formula  case  method  remark  result
Ce-alloyed polar Pca2₁ Hf0.5Zr0.5O2 with Ce on 6.25% of cation sites  (001)-oriented film at -3% biaxial strain, single Hf15Zr15Ce2O64 special quasirandom structure, lowest unconstrained polarization-switching path found for 32 formula units  HSE06 on r2SCAN+rVV10 geometries  -  computed band gap (at the transition state) 4.09 eV
rutile TiO2  (100) thin film, 25% of the lattice misfit with MoO2 taken up elastically, C2 symmetry  PBEsol  not checked against measurements; its symmetry isn't settled  computed band gap 1.91 eV
ZB AlN containing 33.3% indium (cation basis)  fully relaxed, single Al32In16N48 SQS  r²SCAN  the same calculation in HSE06 missed its lab check  computed band gap (counting any defect levels) 2.28 eV
ZB Al0.67Sc0.33N containing 12.5% lanthanum (cation basis)  fully relaxed, single Al26Sc16La6N48 SQS  LDA  the same calculation in HSE06 missed its lab check  computed band gap (counting any defect levels) 2.08 eV